Compound & Symmetry & Method & Result \\
\hline
Zn₂AgSr & Pmn2₁ & DFT-r2SCAN & plasma frequency 4.89 eV; RMS Fermi velocity 7.03 ×10⁵ m/s; bulk resistivity × electron mean free path 15.9 ×10⁻¹⁶ Ω m²; plasma frequency along the direction where it is lowest 2.49 eV; highest plasma frequency ωp in any direction 5.92 eV; electrical resistivity times electron mean free path (ρ·λ) for transport along the best axis 11.4 ×10⁻¹⁶ Ω m² \\
AlAg₂SrSi & Imm2 & DFT-r2SCAN & plasma frequency 4.73 eV; RMS Fermi velocity 6.89 ×10⁵ m/s; bulk resistivity × electron mean free path 16.7 ×10⁻¹⁶ Ω m²; plasma frequency along the direction where it is lowest 3.91 eV; highest plasma frequency ωp in any direction 5.59 eV; electrical resistivity times electron mean free path (ρ·λ) for transport along the best axis 14.2 ×10⁻¹⁶ Ω m² \\
TiCrIrAl & F-43m & DFT-r2SCAN & plasma frequency 1.40 eV; RMS Fermi velocity 1.21 ×10⁵ m/s; bulk resistivity × electron mean free path 32.8 ×10⁻¹⁶ Ω m²; spin polarization of the current -100 % \\
Pt₂Sc₃Si₃ & Cmcm & DFT-r2SCAN & plasma frequency 2.75 eV; RMS Fermi velocity 4.09 ×10⁵ m/s; bulk resistivity × electron mean free path 28.3 ×10⁻¹⁶ Ω m²; plasma frequency along the direction where it is lowest 2.05 eV; highest plasma frequency ωp in any direction 3.24 eV; electrical resistivity times electron mean free path (ρ·λ) for transport along the best axis 23.3 ×10⁻¹⁶ Ω m² \\
PdCoV₆ & Pm3̄ & DFT-r2SCAN & plasma frequency 2.89 eV; RMS Fermi velocity 2.16 ×10⁵ m/s; bulk resistivity × electron mean free path 14.8 ×10⁻¹⁶ Ω m²; spin polarization of the current -33 % \\
Pu₂PaLi₃S₆ & C2/m & DFT-r2SCAN & plasma frequency 0.68 eV; RMS Fermi velocity 0.86 ×10⁵ m/s; bulk resistivity × electron mean free path 102 ×10⁻¹⁶ Ω m²; plasma frequency along the direction where it is lowest 0.46 eV; highest plasma frequency ωp in any direction 0.79 eV; electrical resistivity times electron mean free path (ρ·λ) for transport along the best axis 73.3 ×10⁻¹⁶ Ω m² \\
V₃C₂ & P2₁/m & DFT-r2SCAN & plasma frequency 3.41 eV; RMS Fermi velocity 2.62 ×10⁵ m/s; bulk resistivity × electron mean free path 12.2 ×10⁻¹⁶ Ω m²; plasma frequency along the direction where it is lowest 2.91 eV; highest plasma frequency ωp in any direction 3.92 eV; electrical resistivity times electron mean free path (ρ·λ) for transport along the best axis 9.60 ×10⁻¹⁶ Ω m² \\
Ni3P & Pnma & DFT-r2SCAN & plasma frequency 3.33 eV; RMS Fermi velocity 2.80 ×10⁵ m/s; bulk resistivity × electron mean free path 13.8 ×10⁻¹⁶ Ω m²; plasma frequency along the direction where it is lowest 2.48 eV; highest plasma frequency ωp in any direction 4.31 eV; electrical resistivity times electron mean free path (ρ·λ) for transport along the best axis 8.10 ×10⁻¹⁶ Ω m² \\